DFT results

Compound & Space group & System & Functional & Remark & Result \\
\hline
Hf$_{4}$O(010) surface & Fdd2 & slab thickness = 13.9 Å & SOGGA & - & electron work function 3.43 eV \\
Y2PtGa2 & - & (010) film, about 8 Å thick (on the ordered crystal's own axes), with Pb for the outermost Ga & HISS & - & computed bandgap 0.00 eV \\
AlGa$_{2}$As$_{3}$(010) surface & Cc & slab thickness = 3.5 Å & DFT-HSE06 & - & surface energy per unit area 0.50 J/m² \\
GaNiSi$_{2}$O$_{6}$ & R3 & - & vdW-DF2 & - & enthalpy of formation -2.01 eV/atom \\
Al$_{3}$InP$_{3}$As(010) surface & Cm & slab thickness = 4.0 Å & DFT-HSE06 & - & surface energy per unit area 0.68 J/m² \\
GeTe$_{2}$ & P$\bar{3}$m1 & - & DFT (LDA) & - & cell volume per atom 26.7 Å3/atom \\
SrRuOsO6 & P312 & N substituting for O, 2.78% N & OFR2 & doubtful & computed HOMO-LUMO gap 0.000 eV \\
Al$_{2}$Mn$_{2}$YC & P4/mmm & $\mathrm{Ge_{C}}$ defect, 1 of 4 replaced & DFT-r2SCAN & - & ΔE$_{sub}$ -0.62 eV \\
Rh$_{2}$Pt$_{2}$Ca$_{3}$Ge$_{4}$ & Immm & $\mathrm{V_{Ca}}^{0}$ defect (12-fold site), 33-atom host supercell, chemical potentials taken from the elemental phases & PET-OMat-S (machine-learned potential) & - & E$_{form}$ 3.12 eV \\
CuNbMg$_{14}$ & P$\bar{6}$m2 & $\mathrm{V_{Mg}}^{0}$ defect (next to 10 Mg and 2 Nb), simulation box of 48 atoms & rev-vdW-DF2 & - & electronic DOS in a window of about ±0.4 eV centered on the Fermi energy 0.443 states/eV per atom \\
CuMg$_{2}$ & Fddd & $\mathrm{Cu_{Mg}}^{0}$ defect (site 2 of 2), supercell size: 36 atoms, chemical potential limit: Cu-rich & mBEEF & doubtful: it includes the strain energy of another functional's geometry & E$_{form}$ 0.14 eV \\
Sn3Te & P4/mmm & - & v2-sregTM & - & electronic DOS in a window of about ±0.2 eV centered on the Fermi energy 0.433 states/eV per atom \\
CuAgF$_{6}$ & R$\bar{3}$ & - & DFT-HSE06 & doubtful: it includes the strain energy of another functional's geometry & enthalpy of formation -1.18 eV/atom \\
Al$_{2}$GaInP$_{2}$Sb$_{2}$ & Cm & - & DFT-PBEsol & - & enthalpy of formation -0.17 eV/atom \\
AuPt$_{6}$W & P4/mmm & - & r²SCAN+SOC & - & electronic DOS in a window of about ±0.4 eV centered on the Fermi energy 0.687 states/eV per atom \\
Ti$_{2}$ZrSc$_{6}$Mg$_{6}$ & Fmmm & - & mBEEF & doubtful: it includes the strain energy of another functional's geometry & enthalpy of formation -0.01 eV/atom \\